Computed values

Ba2MgIn3 (Cm) by HSE06 => average volume per atom 33 Å^3/atom
Mg3BN3 (P4/mmm) by rVV10 => G_VRH 54.95 GPa, VRH Young's modulus 142.5 GPa, C11 274.1 GPa, C12 16.35 GPa, C13 50.49 GPa
AlAs7Ga5In (R3m) by HSE06 => heat of formation -0.5 eV atom⁻¹
Ag5FH4 (R-3m) by HISS => theoretical E_gap 1.1 eV